DFT results

Calculations on the etch step (*N)2(*NH)Si(SH) + HF(g) + H2O(g) → (*N)2(*NH)SiF + H2O(g) + H2S(g) (HF replacing SH, with H2O as the proton's relay) on β-phase Si3N4 (0001) surface functionalized with NH2 at 6.0 groups/nm² and NH at 6.0 groups/nm² (1.50 nm² surface cell) with r2SCAN+rVV10 yield a ΔE_ZPE, adsorbed reactant to TS of -0.01 eV and a ΔZPE for co-adsorption of both molecules prior to reaction of 0.16 eV. With r2SCAN+rVV10, we obtain for the reaction AlMe3 → AlMe2* + Me* (dissociative adsorption) on monolayer MoS2, with one top S in 16 missing (1.40 nm² surface cell) (remark: a structure isn't fully relaxed; its electronic state is in doubt) a change in activation energy on including ZPE, with the adsorbed state as the initial state of 0.02 eV and a change in the transition-state energy on including ZPE, versus separated reactants of 0.03 eV.